{"compound": "W2Rh3Zn", "space_group": "P4/mmm, No. 123", "system": "neutral Zn-on-Rh antisite (Zn_Rh) (next to 4 Rh, 4 W and 4 Zn), 24-atom supercell, referenced to the pure elements", "method": "HSE06", "remark": "doubtful: it includes the strain energy of another functional's geometry", "energy of formation [eV]": 0.98}
{"compound": "Li2Cd2PSb", "space_group": "R3m, No. 160", "system": "neutral native Cd interstitial (Cd_i), 24-atom supercell, referenced to the pure elements", "method": "PBEsol+D3", "remark": "doubtful: it includes the strain energy of another functional's geometry", "energy of formation [eV]": 1.46}
{"compound": "MgCdS2", "space_group": "R3m, No. 160", "system": "neutral S vacancy defect (Vac_S) (next to 4 Mg), 32-atom supercell, referenced to the pure elements", "method": "PBEsol", "energy of formation [eV]": 4.28}
{"compound": "Ga5Al2Sb7", "space_group": "R3m, No. 160", "system": "neutral Al-on-Sb antisite (Al_Sb) (site 6 of 7), 42-atom supercell, referenced to the pure elements", "method": "PBEsol+D3(BJ)", "remark": "doubtful: it includes the strain energy of another functional's geometry", "energy of formation [eV]": 1.84}
{"compound": "YGe2TaO8", "space_group": "I-4", "system": "neutral Ge vacancy (site 2 of 2), 24-atom cell, from the pure elements", "method": "vdW-DF-cx", "remark": "doubtful: it includes the strain energy of another functional's geometry", "energy of formation [eV]": 10.27}
{"compound": "Ca7Sn2GeN2", "space_group": "Cmmm, No. 65", "system": "neutral Ca vacancy defect (Vac_Ca) (site 2 of 4), 24-atom supercell, referenced to the pure elements", "method": "HSE06", "remark": "doubtful: it includes the strain energy of another functional's geometry", "energy of formation [eV]": 2.88}
{"compound": "In8Te3Se3S2", "space_group": "Pm, No. 6", "system": "neutral In-on-Te antisite (In_Te) (site 2 of 3), 32-atom supercell, referenced to the pure elements", "method": "LDA", "remark": "doubtful: it includes the strain energy of another functional's geometry", "energy of formation [eV]": 2.08}
{"compound": "NbWS2Se2", "space_group": "P3m1, No. 156", "system": "neutral Se vacancy defect (Vac_Se) (site 4 of 4), 48-atom supercell, referenced to the pure elements", "method": "PET-OMAD-S (machine-learned potential)", "remark": "doubtful: it includes the strain energy of another functional's geometry", "energy of formation [eV]": 2.57}
{"compound": "Pt5InGe", "space_group": "P4/mmm", "system": "neutral Pt vacancy (12-fold site), 28-atom cell, from the pure elements", "method": "PET-OMAD-S (machine-learned potential)", "energy of formation [eV]": 0.74}
{"compound": "PtSTe", "space_group": "P2_1/m, No. 11", "system": "neutral Pt vacancy defect (Vac_Pt), 24-atom supercell, referenced to the pure elements", "method": "PET-OMAD-S (machine-learned potential)", "energy of formation [eV]": 2.08}
{"compound": "Ba5Al6", "space_group": "P-6m2, No. 187", "system": "neutral native Ba interstitial (Ba_i), 33-atom supercell, Al-rich conditions", "method": "rev-vdW-DF2", "remark": "doubtful: it includes the strain energy of another functional's geometry", "energy of formation [eV]": 2.20}
{"compound": "HfTiMo2N2", "space_group": "Pm, No. 6", "system": "neutral Mo-on-Hf antisite (Mo_Hf), 24-atom supercell, referenced to the pure elements", "method": "SCAN", "remark": "doubtful: it includes the strain energy of another functional's geometry", "energy of formation [eV]": 1.92}